* monoclinic zirconia [P21/c], complex of a substitutional Hf impurity at the Zr site and a substitutional N impurity at the O site: DFT (r2SCAN) metastable ε(+4/+3) − Ev 0.81 eV, metastable ε(+3/+2) − Ev 0.50 eV, metastable ε(+2/+1) − Ev 1.52 eV, metastable ε(+1/0) − Ev 0.81 eV, metastable ε(0/-1) − Ev 0.88 eV